First-principles data

GGA-PBEsol gives a 2D sheet of GeSSb2Te3 (uniaxial strain of +3% in the sheet plane, transverse to the shortest primitive vector) an energy relative to the unstrained cell of 4.358 meV/atom and a uniaxial stress, positive in tension of 2.338 N/m.

GGA-PBE predicts that AgNaO (I4/mmm) (I-4m2 starting geometry) has a calculated band gap of 1.35 eV.

MACE-MPA-0 (machine-learned potential) predicts that IrMn3 (P6_3/mmc) (+3.6% shear deformation between [1-100] and [0001]) has an energy relative to the unstrained cell of 3.891 meV/atom and a shear stress of 2.908 GPa.

r²SCAN gives ordered Si1.5Ge0.5C (P3m1) (pressure: 5 GPa) a volume of 12.6 Å³/atom.

PBE0@PBE gives Rb2TeCl3I3 (R3m) (on the lattice of Cs2TeCl3I3) a calculated smallest direct gap of 3.497 eV.

r²SCAN predicts that AgC2ZnZr (I-4m2) (pressure: 6 GPa) has a volume of 17.9 Å³/atom.

PBE+D4 predicts that a 2D sheet of InTe (indium monotelluride) (at the lattice parameters of InSe) has an electron effective mass of 0.34 m_e.

optB88-vdW gives Hf3ReS8 (P-6m2) a volume of 21.1 Å³/atom.

MACE-MPA-0+D3(BJ) (machine-learned potential) predicts that LuO3Sc (R32) (remark: without LO-TO splitting) has a highest zone-center phonon of 616 cm-1.

PET-MAD-S 1.6 (machine-learned potential) predicts that TiTa (P-6m2) has a formation energy of 0.12 eV/atom.

Experimentally, unstrained SiC (3C, F-43m) has an electronic permittivity of 6.52 (index squared extrapolated to zero photon energy, refractive index extrapolation) and a refractive index of 2.55 (300 K, infrared). GGA-PBEsol gives zincblende silicon carbide (uniaxial [110] strain of +2%) a lowest optical phonon at the zone centre (negative if imaginary) of 763.2 cm⁻¹, a mean electronic relative permittivity of 7.116 and a long-wavelength refractive index (mean over directions) of 2.668.

GGA-PBEsol predicts that ordered Sn0.5Ge0.25Si0.25 (Pmm2) has a volume of 27.6 Å³/atom.

HSE06@PBE gives AlGa2InP4 (Pm) (+1% equibiaxial strain in (010)) a calculated smallest direct gap of 1.719 eV.

r²SCAN gives Ba2O9SrTi3 (Amm2) (remark: doubtful) a hole mass (harmonic mean over directions) of 1.226 m_e.

GGA-PBEsol gives O6Pb2SnZr (Amm2) (-1% equibiaxial strain in (001)) a hole mass (harmonic mean over directions) of 0.612 m_e, an energy relative to the unstrained cell of 2.292 meV/atom and a mean in-plane stress, positive in tension of -2.358 GPa.

GGA-PBEsol gives Hf2O8TiV (C2/m) a calculated band gap of 0.00 eV.